First-principles data

compound & space group & system & theory & density of states within about 0.2 eV of the Fermi level [states/eV per atom] \\
\hline
CaScPd2As2 & P-3m1 & on the lattice of CaLaPd2As2 & PBEsol & 0.555 \\
Ti6Ge2Si & P-62m, No. 189 & - & AM05 & 0.568 \\